DFT results

| formula | space group | functional | remark | result | expt. |
|---|---|---|---|---|---|
| Al3CuAg | I4mm, tetragonal | EAM (force field) | - | elastic constant C44 41.36 GPa; Poisson's ratio (Hill average) 0.354 | - |
| PdRh2Nb | P4/mmm, tetragonal | HSE06 hybrid DFT | - | density of states within about 0.2 eV of the Fermi level 0.633 states/eV per atom; mean Fermi velocity 4.040 10⁵ m/s; shear modulus (Hill average) 128.7 GPa; Young's modulus (Hill average) 332.1 GPa; elastic constant C11 386.3 GPa; elastic constant C12 200.3 GPa | - |
| Al5IrTi | P4/mmm, tetragonal | DFT-LDA | - | density of states within about 0.2 eV of the Fermi level 0.438 states/eV per atom | - |
| Al6P3AsSb2 | P3m1, trigonal | DFT (PBEsol) | - | shear modulus (Hill average) 37.42 GPa; Young's modulus (Hill average) 95.28 GPa; elastic constant C11 126.2 GPa; elastic constant C12 43.92 GPa; elastic constant C13 37.50 GPa | - |
| rutile-type RuO2 | - | PET-OMat-S (machine-learned potential) | without LO-TO splitting | highest zone-center phonon 670 cm⁻¹ | highest zone-centre phonon 716 cm⁻¹ (rutile, single crystal, B2g, highest of Raman-active modes only, Raman scattering) |
| Sn2Al2Mg4CaSr | Amm2, orthorhombic | DFT-LDA | doubtful: it includes the strain energy of another functional's geometry | formation energy -0.33 eV per atom | - |
| SnZrO4 | C2/m, monoclinic | optPBE-vdW | - | volume 15.0 Å³ per atom | - |
| AlAg6Mg | P-6m2, hexagonal | MACE-MPA-0 (machine-learned potential) | - | elastic constant C44 22.24 GPa; Poisson's ratio (Hill average) 0.353; longitudinal speed of sound in a polycrystal 3.655 km/s; transverse speed of sound in a polycrystal 1.742 km/s; elastic Debye temperature 224.5 K | - |
| AgKRbP | P2_1/m, monoclinic | DFT (PBEsol) | doubtful | mean electronic relative permittivity 6.661; long-wavelength refractive index (mean over directions) 2.581 | - |
| NbTaBa3O8 | R3m, rhombohedral | r2SCAN meta-GGA | - | volume 17.5 Å³ per atom | - |
| Zn2MgS2Se | P3m1, trigonal | evGW0@r2SCAN | - | calculated band gap 3.33 eV | - |
| L21 AlPd2Hf | - | LAK | - | density of states within about 0.4 eV of the Fermi level 0.515 states/eV per atom | - |